DFT results

r2SCAN with HSE06 band edges predicts that substitutional nickel on the aluminum site in CuAu-ordered Ga0.5Al0.5As (alloy with an ordered atomic arrangement) (remark: this method missed its lab check on levels) has a 0–0 transition energy for electron capture starting from charge state 0 of 1.16 eV.
LAK ΔSCF on r2SCAN geometries predicts that an O atom (neighbours In at 2.08 Å (which has 4 O), In at 2.26 Å (4 O), In at 2.26 Å (6 O); 2.29 Å from the defect) at an O vacancy (charge 0; the missing O was bonded to 4 In; nearest metals In at 1.8 Å, In at 1.9 Å, In at 2.3 Å, In at 2.8 Å and Zn at 3.8 Å) in In-Ga-Zn oxide (amorphous, 3:1:1 metal atomic ratio) (remark: not checked against measurements; a learned potential made the glass; the structure isn't a minimum in HSE06; includes a lasting rearrangement of the glass) has an EB(O 1s) − ⟨EB(O 1s, defect-free film)⟩ of -0.63 eV.
PBEsol on r2SCAN geometries gives W_i diffusion in NbB2 (niobium boride) (P6/mmm, no. 191) (remark: not checked against measurements; a lower path may be missing) a migration barrier within the (001) plane of 2.13 eV, a migration barrier in all three dimensions of 2.64 eV, a solution energy at the highest saddle point, relative to bulk W of 12.77 eV and an activation energy for migration as a true interstitial, with no stop on a host atom's site of 1.20 eV.
TASK on r2SCAN+rVV10 geometries gives a wurtzite Al0.67Sc0.33N(0001) capacitor with short-circuited Mo(110) electrodes (8 cation planes thick, ordered alloy with zigzag chains of the rarer cation, bcc Mo strained to fit the film, abrupt single-domain model, with Ta in place of the metal of the electrode's first plane at its top interface, at the top electrode) (remark: the same calculation in r2SCAN+rVV10 missed its lab check; includes any change in the interface's bonding) an electron barrier with polarization pointing away from the electrode minus that with it pointing toward the electrode of -0.82 eV.
harmonic transition-state theory on r2SCAN+rVV10//rev-vdW-DF2 predicts that Rh(Me-amd)(CO)2(ads) → Rh(CH3NC(CH3)NCH2)(CO)2(ads) + H(ads) on the Rh(111) surface precovered with 11.4 Al atoms per nm² (1.57 nm² cell, Me-amd: N,N'-dimethylacetamidinate) (remark: the same calculation in rev-vdW-DF2 missed its lab check on clean surfaces' barriers; the surface itself rearranges; the layer rearranges into a higher form than its reference, and a lower one may exist; an adsorbed state may be short-lived; it may split as it lands; the layer has a lower arrangement that the search missed; the search may have missed a lower arrangement of the layer; the slab's lower magnetic state isn't used; may be too fast, as any rise to the separated fragments isn't counted) has a log10 k_fwd (s⁻¹) at 200 °C of 3.1, a log10 k_fwd (s⁻¹) at 300 °C of 4.8 and a log10 k_fwd (s⁻¹) at 400 °C of 6.0.
HSE06 on r2SCAN geometries predicts that an O atom (bonded to 2 In and 2 Zn; 2.86 Å from the defect) at an O vacancy (charge +2; the missing O was bonded to 1 In and 3 Zn; nearest metals Zn at 1.8 Å, Zn at 2.0 Å, In at 2.7 Å, Zn at 2.7 Å and In at 3.3 Å) in amorphous In-Zn oxide (In:Zn = 2:1) (remark: such values missed their lab check; a learned potential made the glass) has a C_Q (e²qQ/h) of ¹⁷O of 3.11 MHz.
LAK ΔSCF on r2SCAN geometries gives an O atom (neighbours Ga at 1.90 Å (which has 4 O), Ga at 1.94 Å (5 O), Ga at 2.06 Å (5 O), Ga at 2.13 Å (5 O); 3.66 Å from the defect) at interstitial H (charge -1; as H on metal; nearest metals Ga at 1.6 Å, Ga at 1.6 Å, Ga at 2.5 Å, Ga at 3.1 Å and Ga at 3.3 Å) in In-Ga-Zn oxide (amorphous, 1:4:1 metal atomic ratio) (remark: not checked against measurements; a learned potential made the glass; usually not the lowest form at this charge; includes a lasting rearrangement of the glass; without the cell's charged background, about 0.2 eV higher per unit of positive charge) an EB(O 1s) − ⟨EB(O 1s, defect-free film)⟩ of 0.44 eV.
PBEsol predicts that the band of the C-H stretch of CH bonded to three Si (one mode per cell) at the reacting site before the step Cl* + H* → HCl(g) (at neighbouring atoms of two dimers in one row (Si-Cl and C-H)) on otherwise bare Si(001)-2×1 (2.4 nm² surface cell) (remark: not checked against measurements) has an IR intensity per cell with the field normal to the surface of 0.7 km/mol.